Computed values

Task: estimate the HSE06-D3(BJ)//r2SCAN+rVV10 result for the reaction SiH4(g) → SiH3* + H* (dissociative adsorption) at facing atoms of two dimer rows (bare Si and bare Si) on clean (001) surface of silicon with 2×1 periodicity (2.36 nm² cell) (remark: r2SCAN+rVV10 missed its lab check on barriers; a state with two lone dangling bonds may have a lower, spin-polarized form).
Answer: energy barrier measured from the adsorbed state 0.01 eV, energy of the transition state above the separated reactants -0.55 eV, E_a,rev 1.51 eV and ΔE‡_overall, largest rise from any state to a subsequent one 0.01 eV

Q: What does harmonic transition-state theory on RPBE//rev-vdW-DF2 give for the reaction SiHN(CH3)2* → SiN(CH3)2* + H* on Si-terminated NbSi2(10-12)?
A: The log10 k_b (s⁻¹ per site, unit coverages) at 300 °C is 6.1.

Q: What does RPBE//r2SCAN+rVV10 give for an inhibitor layer of ethanol (bound by EtOH → C2H5O* + ½ H2) on bare Co(0001) (1.47 nm² cell) (remark: r2SCAN+rVV10 missed its lab check on layers' densities and losses)?
A: The differential adsorption reaction energy per molecule, 4.1 → 4.8 molecules/nm² (negative = exothermic) is 0.78 eV, the differential adsorption reaction energy per molecule, 4.8 → 5.4 molecules/nm² (negative = exothermic) is 0.83 eV and the differential adsorption reaction energy per molecule, 5.4 → 6.1 molecules/nm² (negative = exothermic) is 1.68 eV.

Q: What does ωB97M-V//ωB97X-D3(BJ) give for gaseous SOBr2 (name: thionyl bromide) (remark: not checked against measurements)?
A: The vertical ionization energy is 10.48 eV, the adiabatic ionization energy (AIE) is 10.23 eV, the vertical electron affinity EA_v is 1.11 eV and the EA_adiab is 2.67 eV.